DFT results

Compound & Space group & System & Method & Density of states within about 0.4 eV of the Fermi energy [states/eV per atom] & E(ε) − E(0) [meV per atom] & avg. in-plane stress (+ = tension) [GPa] \\
\hline
dimagnesium germanide (Mg$_2$Ge) & Pnma & (001) plane strained biaxially by +1.6%, remaining dimensions unchanged & PBEsol & 0.223 & 3.888 & 1.886 \\